DFT results

Compound  Case  Method  Fe–N distance to the 6 nearest N neighbors [angstrom]
beta-trisilicon tetranitride  Fe_i, neutral charge state, spin magnetic moment 2 μB  r²SCAN  2.47